Compound & Symmetry & Functional & Result \\
\hline
CaBeSbH & P3m1 & TASK & hole conductivity effective mass (directional harmonic mean) 0.278 m0 \\
barium azide & Fddd & optPBE-vdW & hole conductivity effective mass (directional harmonic mean) 5.417 m0; VRH shear modulus G 11.31 GPa; VRH Young's modulus 30.43 GPa; ν_VRH 0.346; longitudinal sound speed in the polycrystalline material 3.989 km/s \\